Calculated properties

Compound & Symmetry & System & Theory & Remark & Result \\
\hline
HfZrO$_4$ (hafnium zirconium oxide) & Pc, No. 7 & Ta$_{Hf}$–H$_{i}$ center, net spin 1 μB at charge -1 and 0 μB at charge -2, in a metastable form at charge -2 & DFT-HSE06 & a lower electronic state was found; the host also self-traps holes; such energies were too low in their lab check & vertical photoluminescence energy for hole capture at charge -2 3.88 eV \\
rutile GeO$_2$ & P4$_2$/mnm, No. 136 & Zn$_{Ge}$ center, net spin 3 μB at charge +1 and 2 μB at charge 0 & DFT-HSE06 & such energies were too low in their lab check & vertical emission energy for radiative electron capture at charge state +1 2.99 eV; Franck-Condon photoionization energy for hole release from charge +1 0.78 eV \\